First-principles data

| crystal | space group | system | method | theoretical E_gap [eV] |
|---|---|---|---|---|
| ordered Cd0.25Zn0.75S0.5Te0.5 | P-4m2, tetragonal | under biaxial strain of +1.6% in the (001) plane, other dimensions fixed | GGA-PBE | 0.7 |
| Sn3S2Se4 | - | sheet, -0.8% biaxial strain in its plane | HSE | 1.5 |